First-principles data

Crystal  Symmetry  System  Functional  Remark  Result
monoclinic HfO2  P21/c  Ru on Hf's site, net spin 1 μB at charge -3 and 0 μB at charge -4, in a metastable form at charge -3  r2SCAN meta-GGA  one charge is never the lowest (negative U); one vibration describes it poorly; such values missed their lab check  HR factor, q = -3, starting at the q = -4 geometry 57; effective phonon energy ħΩ in charge state -3, along the -3/-4 configuration coordinate 23 meV; HR factor, q = -4, starting at the q = -3 geometry 58; effective phonon energy ħΩ in charge state -4, along the -3/-4 configuration coordinate 24 meV
β-Si3N4(0001) with 6.0 NH2 and 6.0 NH per nm²  -  band of the rock of CH3 bonded to N (the 3rd highest in wavenumber of 3 such; 4 modes per cell) at the reacting site after the step N-H* + SiMe2(NMe2)2 → N-SiMe(NMe2)2* + CH4, 1.5 nm² cell  r²SCAN+rVV10  not checked against measurements; the product may have lower forms  surface-normal component of the infrared intensity per cell 7.5 km/mol
LaF3(s)  P-3c1  etch reaction LaF3(s) + HI(g) → LaF2I(g) + HF(g)  ωB97M-V//r²SCAN+rVV10  only r2SCAN+rVV10 has a lab check's verdict  ΔE_rxn per atom removed (overall reaction) 4.70 eV
bare W(110)  -  reaction SiMe3Cl → SiMe3* + Cl* (SiMe3Cl = chlorotrimethylsilane), 1.13 nm² cell, gas at 10 Pa  transition-state theory on r²SCAN+rVV10  this method missed its lab check on sticking probabilities  log10 of the prefactor of the reaction from the adsorbed state in s⁻¹ at 250 °C 12.0; log10 of the surface reaction rate constant relative to the adsorbed state, k in s⁻¹, T = 250 °C 7.5
loss of CH3* from Al(CH3)* to leave Al* on the Mo(110) facet  -  -  r²SCAN+rVV10//rev-vdW-DF2  the same calculation in rev-vdW-DF2 missed its lab check; the saddle is mainly another motion than the bond's breaking  activation energy from the adsorbed reactant 0.69 eV
Al(Me-amd)(CH3)2 adsorbed on Cu(111)  -  Me-amd: N,N'-dimethylacetamidinate  r²SCAN+rVV10//rev-vdW-DF2  the same calculation in rev-vdW-DF2 missed its lab check  adsorption energy, with more negative values meaning stronger binding -1.39 eV; energy of formation from Al(s), CH4(g), NH3(g) and H2(g) 3.86 eV
layered hexagonal (held flat) AlN with Sc on 25% of the cation sites  -  clamped to the wurtzite phase's (0001) plane at -1% biaxial strain, one quasi-random Al36Sc12N48 cell  r²SCAN+rVV10  -  Bader charge of Al (average) 2.52 e; Bader charge of Sc (average) 1.85 e; Bader charge of N (average) -2.35 e
reaction N2H4* + CH3O* → CH3OH* + NH2NH* on N-terminated ε-TaN(10-11)  -  -  RPBE//rev-vdW-DF2  not checked against measurements  ΔE_rxn (species adsorbed separately) 0.24 eV
As-doped wurtzite Al0.67Sc0.33N (4.17% anion substitution)  -  stress-free, Al32Sc16N46As2 SQS supercell, one configuration, monodomain  r2SCAN meta-GGA  not checked against measurements  piezoelectric tensor component e33 1.95 C/m2; piezoelectric tensor component e31 -0.58 C/m2; piezoelectric tensor component e15 -0.24 C/m2; e31,f -1.51 C/m2
Si-substituted Pca2₁ Hf0.5Zr0.5O2, 6.25% of cation sites  -  fully relaxed at zero stress, one Hf15Zr15Si2O64 special quasirandom structure, uniform switching path that exchanges the polar and spacer layers  DFT (PBEsol)  not checked against measurements  energy of the switched state relative to the initial state, with the dopant sites unchanged -1.9 meV per formula unit; spontaneous polarisation along c, taken as half the switched charge 41.8 μC cm⁻²
the aqueous cleavage of the Si-N bond of Si(NH2)(OH)2-NH2 (a cluster model of silicon nitride) by water  -  3 further explicit waters, in pure water, associative path  ωB97M-V/SMD//B3LYP-D4  this method missed its lab check; ωB97M-V's Si-N barriers are far below those from measured etch rates  ΔG‡ component at 25 °C from the electronic energy in vacuum 26.1 kJ/mol; implicit-solvent correction to the activation free energy at 25 °C -22.7 kJ/mol; vibrational zero-point term in the activation Gibbs energy at T = 25 °C 7.0 kJ/mol; thermal enthalpy contribution to the Gibbs free energy of activation at 25 °C -4.1 kJ/mol; entropy correction (-TΔS) to the Gibbs activation energy at 25 °C 50.6 kJ/mol
C-on-S substitutional defect in suspended monolayer 2H-MoS2 subjected to 2% equibiaxial tension  -  -  rev-vdW-DF2  not checked against measurements  formation energy when neutral (from graphite and α-S) 3.73 eV
InGaZnO4  P2/m, #10  oxygen–zinc divacancy, ordered cations, at the O site with nearest neighbours 2 Ga + 2 Zn (d_avg = 1.99 Å), spin moment 1 μB in the +1 charge state and 0 μB in the 0 charge state  HISS + one-dimensional multiphonon theory with HSE06 coupling  one charge is never the lowest (negative U); near or past the s-wave limit, so it only shows fast capture; such values missed their lab check badly, and real capture can be far faster  direct non-radiative multiphonon capture cross-section for holes at room temperature, defect initially in charge state 0 4.9e-14 cm²
an isolated pair of neutral Ga atoms  -  lowest electronic state found, relative to the separate atoms  scalar-relativistic r²SCAN  not checked against measurements  interatomic potential energy U(r) at r = 1.2 Å 38.88 eV; interatomic potential energy U(r) at r = 1.3 Å 24.54 eV; interatomic potential energy U(r) at r = 1.4 Å 15.43 eV; interatomic potential energy U(r) at r = 1.5 Å 9.494 eV; interatomic potential energy U(r) at r = 1.6 Å 5.569 eV; interatomic potential energy U(r) at r = 1.8 Å 1.213 eV
cyclo-C(CH2)CHCHCHCH adsorbed on Rh(211)  -  -  RPBE//rev-vdW-DF2  the same calculation in rev-vdW-DF2 missed its lab check  adsorption energy, with more negative values meaning stronger binding -2.05 eV; ΔE_form (ref. CH4(g) and H2(g)) 6.39 eV
α-cristobalite SiO2(101) with 4.9 single Si-OH groups per nm²  -  etch step (*O)3Si(OH) + COF2(g) → (*O)3SiF + COF(OH)(g) (COF2 replacing OH), in-plane supercell area: 1.63 nm2  transition-state theory on r²SCAN+rVV10  this method missed its lab check on barriers  log10 of the gas-surface reaction rate per open site in s⁻¹ at 1 Torr and 25 °C, gas phase as the initial state -12.1; log10 of the gas-surface reaction rate per open site in s⁻¹ at 1 Torr and 250 °C, gas phase as the initial state -7.0; log10 of the gas-surface reaction rate per open site in s⁻¹ at 1 Torr and 600 °C, gas phase as the initial state -4.1; log10 of the surface reaction rate constant in s⁻¹ at 25 °C, from the adsorbed state -7.8; log10 of the surface reaction rate constant in s⁻¹ at 250 °C, from the adsorbed state 0.1; log10 of the surface reaction rate constant in s⁻¹ at 600 °C, from the adsorbed state 4.3
Y-doped polar orthorhombic ZrO2 (Pca2₁) with Y on 6.25% of cation sites and charge-compensating vacancies on 1.56% of O sites  -  σ = 0, Zr30Y2O63 SQS (one configuration), homogeneous P reversal through P4_2/nmc  r²SCAN+rVV10  not checked against measurements  transition-state energy for polarization switching, relative to the initial polar state 30.8 meV per formula unit; energy of the switched state relative to the initial state, with the dopant sites unchanged 14.2 meV per formula unit
Ga adatom on suspended graphene containing a divacancy (DV)  -  -  rev-vdW-DF2 on r²SCAN+rVV10 geometries  the same calculation in r2SCAN+rVV10 missed its lab check  E_bind at the most favourable binding site, free-atom reference, positive when bound 3.79 eV; E_TS − E_free atom for penetration through the sheet -1.52 eV; ΔE_min (ref. adatom on pristine sheet) -2.78 eV; energy relative to an adatom on the pristine sheet at the transition state for passing through -0.50 eV
H-containing amorphous SiBCN (8 at.% H, simulated as Si28B24N54C8H10)  -  reaction B-N + HF → B-F + H-N of one molecule with one B-N bond, at one representative 1.51 Å bond, attacked B coordinated to 2 N and 1 C, leaving N coordinated to 1 B and 2 Si at 124° and 140° to that bond  transition-state theory on r²SCAN+rVV10  not checked against measurements; the glass is a bond-switching model; this glass's gap and easiest reactions may be those of defects; may be several orders of magnitude too high; the attacked bond doesn't fully break; no tunnelling or back reaction  decadic logarithm of the rate coefficient in s⁻¹ for a molecule in the site neighbouring the bond at 25 °C 7.0; log10 of the number of reactions per bond per second at 25 °C when equilibrated with the gas at 1 bar -5.2
amorphous hydrogenated silicon carbonitride (a-SiCN:H) containing 39 at.% hydrogen (Si36N22C28H54 model)  -  reaction Si-C + HCl → Si-Cl + H-C of one molecule with one Si-C bond, scission of one 1.92 Å bond chosen for its low-lying transition state, with 2 N and 2 C around the attacked silicon and 1 H and 3 Si around the leaving carbon, whose other bonds lie 93°, 102° and 146° from it  r²SCAN on r²SCAN+rVV10 geometries  not checked against measurements; the glass is a bond-switching model  pre-reactive complex energy relative to the separated reactants (free molecule and empty glass) -0.13 eV
amorphous oxide of Ga and Zn in the atomic ratio 1:1  -  O atom (of a hydroxyl; neighbours Ga at 1.87 Å (which has 4 O), Ga at 2.06 Å (5 O); H at 0.972 Å; 0.97 Å from the defect) at interstitial H (charge +1; as a hydroxyl; nearest metals Ga at 2.4 Å, Ga at 2.4 Å, Ga at 2.9 Å, Ga at 3.1 Å and Ga at 3.7 Å)  r²SCAN ΔSCF  a learned potential made the glass; without the cell's charged background, about 0.2 eV higher per unit of positive charge  O 1s BE shift vs. mean O BE of the defect-free film 1.74 eV
free pair of neutral cadmium and lutetium atoms  -  lowest-energy electronic solution found, vs. two non-interacting atoms  scalar-relativistic LDA  not checked against measurements  interatomic potential energy U(r) at r = 2.6 Å -0.356 eV; interatomic potential energy U(r) at r = 2.8 Å -0.613 eV
gas-phase reaction SiF3(SH) → SiF3 + SH  -  -  a collision-limit estimate on ωB97M-V//PBE0-D3(BJ)  not checked against measurements  upper bound on log10(k∞/s⁻¹) at 200 °C -27.8; upper bound on log10(k∞/s⁻¹) at 300 °C -19.9; upper bound on log10(k∞/s⁻¹) at 400 °C -14.4
GeCl2(NH2)2(g) dissociating to GeCl2(NH2)(g) and NH2(g)  -  -  B2GP-PLYP-D3(BJ)//ωB97X-D3(BJ)  not checked against measurements  BDE at 0 K 3.61 eV